{"compound": "Al3 La1 O12 Sr3 Ta1", "space_group": "Amm2, No. 38", "system": "Ga atom occupying an Al lattice site (Ga_Al) (site 2 of 2), 1 of 6 replaced", "method": "r²SCAN", "density of states within about 0.4 eV of the Fermi level [states/eV per atom]": 0.437}
{"compound": "Ru6ZnSi5", "space_group": "C2/m", "system": "neutral Zn-on-Si antisite (site 2 of 3), 24-atom cell", "method": "HSEsol", "density of states within about 0.4 eV of the Fermi level [states/eV per atom]": 0.273}
{"compound": "PtNiCuAl3", "space_group": "P3m1", "system": "Ag substituting for Cu, 1 in 6", "method": "GGA-PBEsol", "density of states within about 0.4 eV of the Fermi level [states/eV per atom]": 0.273}
{"compound": "Al4 Au1 Ba2 In3", "space_group": "P-4m2, No. 115", "method": "GAM", "density of states within about 0.4 eV of the Fermi level [states/eV per atom]": 0.373}
{"compound": "Ni12 P5", "space_group": "P-1, No. 2", "system": "neutral antisite Ni on the P sublattice (Ni_P) (10-fold site), supercell of 34 atoms", "method": "r²SCAN", "density of states within about 0.4 eV of the Fermi level [states/eV per atom]": 0.628}
{"compound": "As1 Co1 Ni1", "space_group": "P-62m, No. 189", "system": "neutral missing Co atom (v_Co), supercell of 27 atoms", "method": "r²SCAN", "density of states within about 0.4 eV of the Fermi level [states/eV per atom]": 0.635}
{"compound": "Hf2 Os1 Ti1", "space_group": "P4/mmm, No. 123", "method": "BEEF-vdW", "density of states within about 0.4 eV of the Fermi level [states/eV per atom]": 1.146}
{"compound": "Ag1 Al3 Y2 Zn4", "space_group": "C222, No. 21", "system": "Cd atom occupying a Zn lattice site (Cd_Zn) (site 2 of 3), 1 of 12 replaced", "method": "HSE12s", "remark": "doubtful", "density of states within about 0.4 eV of the Fermi level [states/eV per atom]": 0.321}
{"compound": "Ag5 Se1", "space_group": "P-62m, No. 189", "system": "neutral missing Ag atom (v_Ag) (next to 10 Ag and 2 Se), supercell of 36 atoms", "method": "HSE06", "density of states within about 0.4 eV of the Fermi level [states/eV per atom]": 0.182}
{"compound": "Ba2 Cu1 Ir1 O6", "space_group": "I4/m, No. 87", "method": "LDA", "remark": "doubtful", "density of states within about 0.4 eV of the Fermi level [states/eV per atom]": 0.827, "largest spin moment on one atom [μB]": 0.000}
{"compound": "As1 Au2 Ba2 Sn1", "space_group": "P-6m2, No. 187", "system": "neutral missing As atom (v_As), supercell of 24 atoms", "method": "MS0", "remark": "doubtful", "density of states within about 0.4 eV of the Fermi level [states/eV per atom]": 0.404}
{"compound": "Co4 Fe1 Ti1", "space_group": "F-43m, No. 216", "method": "GGA-PBEsol", "remark": "doubtful", "density of states within about 0.4 eV of the Fermi level [states/eV per atom]": 1.203, "spin polarisation near the Fermi level [%]": -56.36, "largest spin moment on one atom [μB]": 2.762}
{"compound": "Al4 Ni2 Pt1 Ru1", "space_group": "P4/mmm, No. 123", "system": "neutral antisite Pt on the Al sublattice (Pt_Al), supercell of 32 atoms", "method": "GGA-PBEsol", "density of states within about 0.4 eV of the Fermi level [states/eV per atom]": 0.385}
{"compound": "ScTi5N6", "space_group": "C2/m", "system": "S substituting for N (site 2 of 2), 1 in 24", "method": "r²SCAN", "density of states within about 0.4 eV of the Fermi level [states/eV per atom]": 0.383}
{"compound": "Nb7 Rh1", "space_group": "R-3m, No. 166", "system": "neutral missing Nb atom (v_Nb) (site 3 of 3), supercell of 32 atoms", "method": "TM", "density of states within about 0.4 eV of the Fermi level [states/eV per atom]": 0.961}
{"compound": "S3 Se5 Ta1 W3", "space_group": "P1, No. 1", "system": "Re atom occupying a W lattice site (Re_W) (next to 1 S and 5 Se), 1 of 6 replaced", "method": "r²SCAN+rVV10", "density of states within about 0.4 eV of the Fermi level [states/eV per atom]": 0.277}
{"compound": "Al1 Ta8", "space_group": "I4/mmm, No. 139", "method": "v2-sregTM", "density of states within about 0.4 eV of the Fermi level [states/eV per atom]": 0.991}
{"compound": "MoAl5", "space_group": "P6322", "method": "GAM", "density of states within about 0.4 eV of the Fermi level [states/eV per atom]": 0.200}
{"compound": "Mo1 Nb1 S6 W1", "space_group": "P3m1, No. 156", "system": "Sb atom occupying a S lattice site (Sb_S) (site 1 of 6), 1 of 24 replaced", "method": "vdW-DF2", "density of states within about 0.4 eV of the Fermi level [states/eV per atom]": 0.243}
{"compound": "Al3 Cu2 Ir2 Ni1", "space_group": "Cmm2, No. 35", "system": "neutral N interstitial (N_i), supercell of 32 atoms", "method": "r²SCAN", "density of states within about 0.4 eV of the Fermi level [states/eV per atom]": 0.464}
{"compound": "β-PdCu", "system": "Ge atom occupying a Pd lattice site (Ge_Pd), 1 of 16 replaced", "method": "r²SCAN", "remark": "doubtful", "density of states within about 0.4 eV of the Fermi level [states/eV per atom]": 0.545}
{"compound": "Ga5 Hf1 Sc2", "space_group": "I4mm, No. 107", "method": "GGA-PBEsol", "density of states within about 0.4 eV of the Fermi level [states/eV per atom]": 0.474}
{"compound": "ordered NbWS2.5Se1.5", "space_group": "Pm, No. 6", "system": "Sb atom occupying a Se lattice site (Sb_Se) (site 1 of 3), 1 of 6 replaced", "method": "HSE06+D3(BJ)", "density of states within about 0.4 eV of the Fermi level [states/eV per atom]": 0.330}
{"compound": "Ga6 Pt1 Sr1", "space_group": "P4/mmm, No. 123", "method": "r²SCAN+D3(BJ)+SOC", "density of states within about 0.4 eV of the Fermi level [states/eV per atom]": 0.269}